With r2SCAN+rVV10, we obtain for non-crystalline Ti-Te-O (cation ratio Ti:Te = 75:25) (remark: a learned potential made the glass) a material density of 4.336 g/cm3, a modulus of elasticity of 81.9 GPa, a mean coordination of the cations of 5.14, an average bond distance of 1.933 Å and a ΔE_form of -2.74 eV atom⁻¹.
Calculations on non-crystalline zirconium scandium oxide (Zr0.69Sc0.31O1.845) with r2SCAN+rVV10 (remark: a learned potential made the glass) yield a material density of 4.943 g/cm3, a modulus of elasticity of 129 GPa, a mean coordination of the cations of 6.23, an average bond distance of 2.121 Å and a ΔE_form of -3.70 eV atom⁻¹.